- Nb10Ga6C (space group P-31m), Si substituting for Ga, 1 in 12: r2SCAN near-Fermi-level density of states (DOS, window half-width ≈ 0.4 eV) 0.480 states/eV per atom
- trigonal Rb2NbF6 (space group P-3m1), O substituting for F, 5.56% O: r2SCAN (remark: doubtful: the cells may differ in a second way, such as a distortion that only some of them made, so their differences needn't come from the stated change) near-Fermi-level density of states (DOS, window half-width ≈ 0.4 eV) 0.023 states/eV per atom
- monoclinic Co2Os2Ga (space group Cm): optPBE-vdW near-Fermi-level density of states (DOS, window half-width ≈ 0.4 eV) 1.196 states/eV per atom, ΔE_mix vs. I4/m Os4Ga and I4/m Co4Ga -8.608 meV per atom
- triclinic V2Pd8As (space group P-1): rev-vdW-DF2 near-Fermi-level density of states (DOS, window half-width ≈ 0.4 eV) 0.758 states/eV per atom